DFT results

* reaction 1/2 [IrCl3]2(g) + 1/2 (CH3)2NNH2(g) → Ir(s) + HCN(g) + 3 HCl(g): ωB97M-V with measured sublimation enthalpies (remark: this method missed its lab check) enthalpy change of the reaction at 298 K -1.39 eV
* p(2×2) asymmetric-dimer phase of bare Si(100), band of the rock of CH3 bonded to Si (mixed with the antisymmetric Si-C stretch of CH3 bonded to Si; the 3rd highest in wavenumber of 3 such; 3 modes per cell) at the reacting site after the step SiMe3Cl → SiMe3* + Cl*, slab model with a cell area of 1.2 nm²: r²SCAN+rVV10 (remark: not checked against measurements; this method's intensities are noisy on Si and Ge, and weak ones by twofold or more; the product may have lower forms) IR intensity per cell with the field normal to the surface 0.7 km/mol